With PBEsol, we obtain for Sc2BN3 (P-3m1) a formation energy of -0.94 eV per atom.
Calculations on CoTi2 (Fm-3m) with optB88-vdW yield a formation energy of -0.11 eV per atom.
Calculations on Pb2NiSe2Te (P3m1) with vdW-DF-cx yield a formation energy of -0.23 eV per atom.
Calculations on Hf3Zr2C4N (R3m) with SevenNet-l3i5 (machine-learned potential) yield a formation energy of -1.14 eV per atom.
Calculations on TiNbAl6 (P4/mmm) with PBEsol yield a formation energy of -0.42 eV per atom.
Calculations on TmNi3Ga2 (P6/mmm) with PBE yield a formation energy of -0.55 eV per atom.
Calculations on La2Ru2I (P63/mmc) with PBE yield a formation energy of -0.65 eV per atom.
With MACE-MPA-0+D3(BJ) (machine-learned potential), we obtain for MgSn5O6 (Pm) a formation energy of -1.56 eV per atom.
With SevenNet-l3i5+D3(BJ) (machine-learned potential), we obtain for Cs2PbCl3I3 (R3m) a formation energy of -1.33 eV per atom.
Calculations on In3Al3P4As2 (Cm) with PBE yield a formation energy of -0.38 eV per atom.
With SevenNet-0 (machine-learned potential), we obtain for NiRu (P4/mmm) a formation energy of 0.14 eV per atom.
With PBEsol, we obtain for dicobalt silicide (Co2Si) (P63/mmc) a formation energy of -0.46 eV per atom. When Co2Si (Pnma) is measured, the formation enthalpy is -115.4 kJ/mol.